Computed values

At the PET-MAD-S 1.6+D3(BJ) (machine-learned potential) level, cubic strontium chloride ((001) plane strained biaxially by -4.5%) shows an energy difference ΔE with respect to the unstrained lattice of 33.87 meV per atom and a direction-averaged in-plane stress σip (positive for tension) of -4.584 GPa.